Computed values

## InGaZnO4 in the amorphous phase, O atom (neighbours Ga at 1.84 Å (which has 4 O), Zn at 2.00 Å (4 O), In at 2.09 Å (4 O); 2.84 Å from the defect) at an O vacancy (charge +1; the missing O was bonded to 2 In and 1 Ga; nearest metals In at 1.7 Å, Ga at 1.9 Å, In at 2.3 Å, Ga at 3.7 Å and Ga at 3.7 Å)
HSE06 on r²SCAN geometries results
remark: not checked against measurements; a learned potential made the glass; this form is never the stable one in HSE06
isotropic component of the ¹⁷O hyperfine tensor: -18.2 MHz
smallest-magnitude ¹⁷O A-tensor principal component: -9.7 MHz
principal ¹⁷O hyperfine coupling constant of intermediate magnitude: -10.0 MHz
largest-magnitude principal value of the ¹⁷O hyperfine tensor: -34.8 MHz